Computed values

| Compound | Symmetry | Case | Functional | Surface energy [J m⁻²] |
|---|---|---|---|---|
| Ta5Se8 | C2/m | (11-1) facet, top layer Se, then Se and TaSe2 | r²SCAN | 0.38 |